With r²SCAN, we obtain for cleavage on the (111) plane of boron monophosphide (#216) (complementary B- and P-terminated surfaces, initial interplanar distance 1.96 Å at the cleavage plane) a traction at a rigid opening displacement of 1.05 Å of 31.6 GPa, a traction at a rigid opening displacement of 1.4 Å of 21.2 GPa, a traction at a rigid opening displacement of 1.9 Å of 10.0 GPa, a traction at a rigid opening displacement of 2.6 Å of 2.58 GPa and a traction at a rigid opening displacement of 3.6 Å of 0.32 GPa. Calculations on cleavage through a sheet of Al on Ga sites in the (10-10) plane of gallium mononitride (#186) (wurtzite, 1.51 Al atoms/nm² (1 per 4 primitive surface cells), charge-neutral supercell, cleaved across an interlayer spacing of 1.84 Å, both faces terminated by Ga and N) with r²SCAN yield a traction at a rigid opening displacement of 0.25 Å of 32.8 GPa, a traction at a rigid opening displacement of 0.45 Å of 37.8 GPa, a traction at a rigid opening displacement of 0.65 Å of 35.6 GPa, a traction at a rigid opening displacement of 0.9 Å of 29.0 GPa, a traction at a rigid opening displacement of 1.4 Å of 15.5 GPa and a traction at a rigid opening displacement of 2.2 Å of 4.74 GPa. With r²SCAN, we obtain for cleavage through a sheet of Rh on Ru sites in the (0001) plane of Ru (P63/mmc) (3.95 Rh per nm² or 1 per 4 primitive cells of the plane, neutral cell, cut between atomic planes 2.13 Å apart) a traction at a rigid opening displacement of 2.2 Å of 7.19 GPa. With r²SCAN, we obtain for cleavage on the (010) plane of gallium sesquioxide (#12) (β-Ga2O3 structure, setting b < c < a, β = 104°, interplanar spacing at the cut 1.52 Å, symmetric Ga+O termination) a traction at a rigid opening displacement of 1.4 Å of 15.7 GPa, a traction at a rigid opening displacement of 1.9 Å of 7.40 GPa, a traction at a rigid opening displacement of 2.6 Å of 2.74 GPa and a traction at a rigid opening displacement of 3.6 Å of 1.32 GPa. With r²SCAN, we obtain for cleavage on the (100) plane of disilicon dinitride oxide (#36) (sinoite structure, axes c < b < a, cut through an atomic plane whose atoms are shared between the two sides, O-terminated on both) (remark: this cut was chosen for its relaxed work, and a flat one may break fewer bonds) a traction at a rigid opening displacement of 1.4 Å of 21.7 GPa, a traction at a rigid opening displacement of 1.9 Å of 9.64 GPa, a traction at a rigid opening displacement of 2.6 Å of 2.35 GPa and a traction at a rigid opening displacement of 3.6 Å of 0.45 GPa. With r²SCAN, we obtain for cleavage through a sheet of Hf on Rh sites in the (111) plane of Rh (Fm-3m) (4.0 Hf per nm² or 1 per 4 primitive cells of the plane, neutral cell, cut between atomic planes 2.19 Å apart) (remark: r2SCAN probably overstates the clean faces' magnetism) a traction at a rigid opening displacement of 0.25 Å of 28.0 GPa, a traction at a rigid opening displacement of 0.45 Å of 33.6 GPa, a traction at a rigid opening displacement of 0.5 Å of 33.8 GPa, a traction at a rigid opening displacement of 0.65 Å of 32.5 GPa, a traction at a rigid opening displacement of 0.9 Å of 27.3 GPa and a traction at a rigid opening displacement of 1.4 Å of 16.1 GPa. Calculations on cleavage on the (11-20) plane of lithium metatantalate (#161) (corrugated cut in the LiNbO$_{3}$-type structure, halves interpenetrating by 0.72 Å, O the outermost species on both sides) with r²SCAN yield a traction at a rigid opening displacement of 0.15 Å of 17.1 GPa, a traction at a rigid opening displacement of 0.3 Å of 27.1 GPa, a traction at a rigid opening displacement of 0.45 Å of 32.9 GPa, a traction at a rigid opening displacement of 0.6 Å of 34.2 GPa, a traction at a rigid opening displacement of 0.8 Å of 32.7 GPa and a traction at a rigid opening displacement of 1.05 Å of 27.4 GPa. Calculations on cleavage through a sheet of Ca on Al sites in the (10-10) plane of aluminium nitride (#186) (wurtzite, 1.62 Ca atoms/nm² (1 per 4 primitive surface cells), charge-neutral supercell, cleaved across an interlayer spacing of 1.79 Å, both faces terminated by Al and N) with r²SCAN yield a traction at a rigid opening displacement of 0.25 Å of 34.8 GPa, a traction at a rigid opening displacement of 0.45 Å of 40.4 GPa, a traction at a rigid opening displacement of 0.65 Å of 38.2 GPa, a traction at a rigid opening displacement of 0.9 Å of 31.4 GPa, a traction at a rigid opening displacement of 1.4 Å of 17.5 GPa and a traction at a rigid opening displacement of 2.2 Å of 5.64 GPa. With r²SCAN, we obtain for cleavage through a sheet of Ir on Mo sites in the (100) plane of molybdenum (#229) (Ir areal density 2.52 nm⁻², i.e. 1 per 4 in-plane primitive cells, uncharged cell, interlayer spacing 1.58 Å at the cut) (remark: r2SCAN probably overstates the clean faces' magnetism) a traction at a rigid opening displacement of 0.25 Å of 27.0 GPa, a traction at a rigid opening displacement of 0.45 Å of 36.4 GPa, a traction at a rigid opening displacement of 0.65 Å of 39.7 GPa, a traction at a rigid opening displacement of 0.9 Å of 37.6 GPa, a traction at a rigid opening displacement of 1.4 Å of 27.3 GPa and a traction at a rigid opening displacement of 2.2 Å of 12.2 GPa. Calculations on cleavage on the (100) plane of aluminium antimonide (#216) (complementary Al- and Sb-terminated surfaces, initial interplanar distance 1.54 Å at the cleavage plane) with r²SCAN yield a traction at a rigid opening displacement of 1.4 Å of 13.0 GPa, a traction at a rigid opening displacement of 1.9 Å of 6.80 GPa, a traction at a rigid opening displacement of 2.6 Å of 2.51 GPa and a traction at a rigid opening displacement of 3.6 Å of 0.71 GPa.